Ga4IrCo3 (space group I4/mmm, tetragonal) / r2SCAN / field gradient Vzz (Ga) -1.56 ×10²¹ V/m² / field gradient's asymmetry (Ga) 0.52 / quadrupole coupling size (Ga) 6.46 MHz / highest NQR line (Ga) 3.37 MHz
CoFeSi (space group P-62m, hexagonal) / r2SCAN / nearest neighbours (Co–Si) 2.24 Å / nearest neighbours (Fe–Si) 2.45 Å
Eu3NbO7 (space group P-1) / r2SCAN / effective density of valence states at 300 K 5e+20 per cm³ / distance to the next valence band of its spin 0.00 eV / distance to the valence top of the other spin 1.15 eV
MnLa2BaS5 (space group I4/mcm, tetragonal) / r2SCAN / field gradient Vzz (Ba) -3.18 ×10²¹ V/m² / field gradient's asymmetry (Ba) 0.00 / quadrupole coupling size (Ba) 18.2 MHz / highest NQR line (Ba) 9.08 MHz / field gradient Vzz (La) -3.86 ×10²¹ V/m² / field gradient's asymmetry (La) 0.13
Bi3PbIn4 (space group I4/mcm, tetragonal) / r²SCAN+rVV10 / reflectance (450 nm) 80 % / reflectance (550 nm) 82 % / reflectance (633 nm) 81 % / reflectance (650 nm) 81 %
Al4Zn2La3 (space group C2/m, monoclinic) / r2SCAN / nearest neighbours (Zn–Al) 2.60 Å / nearest neighbours (La–Zn) 3.22 Å / nearest neighbours (La–Al) 3.23 Å
NpHo6O12 (space group R-3, rhombohedral) / r2SCAN / site moments without 4f moments (Np) 1.02 μB
Zn9Cu2La3 (space group Immm, orthorhombic) / r2SCAN / shear modulus 29.4 GPa / Young's modulus 78.0 GPa / Poisson ratio 0.33 / density 7.17 g/cm³ / hydrostatic bulk modulus 74.1 GPa / universal anisotropy index 0.48